a-InGaZnO4 obtained at a quenching rate of 270 K ps⁻¹, O atom (bonded to 1 In, 2 Ga and 1 Zn; 3.73 Å from the defect) at interstitial H (charge +1; as a hydroxyl; nearest metals Ga at 2.3 Å, Zn at 2.5 Å, Zn at 2.6 Å, Ga at 2.6 Å and Zn at 2.8 Å)
functional: DFT (r2SCAN)
remark: such values missed their lab check; a learned potential made the glass; includes a lasting rearrangement of the glass
¹⁷O quadrupolar coupling constant C_Q: 3.65 MHz
EFG tensor asymmetry: 0.56

OH-terminated amorphous SiO2 (4.1 OH/nm²), reaction O-H* + Si2H6 → O-SiH3* + SiH4 (first ligand exchange), cell cross-section 1.45 nm² parallel to the surface
functional: transition-state theory on r2SCAN+rVV10
remark: this method missed its lab check on barriers; one patch of a glass that a learned potential made
log10 of the rate constant in s⁻¹ from the adsorbed state at 300 °C: -4.0
log10 of the rate constant in s⁻¹ from the adsorbed state at 400 °C: -1.7

clean Ru(0001), band of the antisymmetric C-H stretch of CH3 bonded to N (the higher in wavenumber of 2 such; 7 modes per cell) at the reacting site after the step Hf(NMe2)4 → Hf(NMe2)3* + NMe2*, cell covering 1.0 square nanometres
functional: DFT (PBEsol)
remark: the product may have lower forms
mean bond distance of the stretching bonds: 1.109 Å

NH adsorbate on a fluorinated m-HfO2(-111) slab, 18.3 F atoms/nm², molecular adsorption, coverage 0.76 nm⁻²
functional: ωB97M-V//r2SCAN+rVV10
remark: not checked against measurements; the surface is metastable, as it has a lower form; a bond of the surface opens
adsorption energy, defined as E(adsorbate/surface) − E(surface) − E(free adsorbate): -1.45 eV